Computed values

Q: What does AM05 give for a film with its surfaces parallel to the (001) planes of SbScV (thickness: approx. 13 Å, indexing: ordered cell, substitution: Hf for outermost Sc)?
A: The D(E) averaged from about 0.2 eV below to about 0.2 eV above E_F is 0.808 states/eV per atom, the spin polarization near the Fermi level is 3.24 % and the largest single-site spin moment (m_max) is 0.380 Bohr magnetons.

Task: estimate the r2SCAN+rVV10 result for Bi substituting for Mo (3-fold site) in MoReS3Te [Pm] (1 in 4).
Answer: energy of substitution 4.1 eV

Q: What does HSE06 give for a film with its surfaces parallel to the (110) planes of AgAuHf (~8 Å thick, outermost Ag replaced by Cu)?
A: The calculated band gap is 0.0 eV.

Q: What does r2SCAN+rVV10 give for a neutral O vacancy in ReOCl4 [I4] (30-atom cell, from the pure elements) (remark: doubtful)?
A: The E_f is 2.8 eV.